At the r²SCAN level, interstitial H in a heterostructure of monoclinic HfO2(001) between TiN(111) electrodes (in monoclinic HfO2, 8.2 Å from the outermost electrode plane at interface 1, 6.3×10¹³ cm⁻²) (remark: one site in one model; only one void was searched; not checked against measurements) shows a formation energy at the metal gate Fermi level, chemical potential from H2 molecules of 0.54 eV.